{"compound": "ReKRbF6", "space_group": "No. 163", "method": "DFT (r2SCAN)", "electron density-of-states effective mass [m_0]": 20, "NC (300 K) [cm^-3]": 2.2e+21, "energy of the next same-spin conduction band above the lowest conduction band [eV]": 0.00, "absolute energy difference between the majority- and minority-spin conduction band edges [eV]": 1.01, "hole effective mass mh* [m_0]": 36, "valence band DOS mass [m_0]": 17}
{"compound": "SnNa2Br6", "space_group": "No. 162", "method": "r²SCAN+rVV10", "electron density-of-states effective mass [m_0]": 0.66, "NC (300 K) [cm^-3]": 1.3e+19, "energy separation between the two lowest conduction bands [eV]": 3.81, "hole effective mass mh* [m_0]": 2.5, "valence band DOS mass [m_0]": 4.5, "effective density of states in the valence band at 300 K [cm^-3]": 2.4e+20}